formula; symmetry; functional; remark; energy of mixing ΔE_mix (reference states: YSc2In3Te6 and YSc2In3S6, both in space group C2/m) [meV atom⁻¹]
YSc2In3Te4S2; C2; DFT-HSE06; doubtful: the cell and its end members may not have kept one structure; 8.070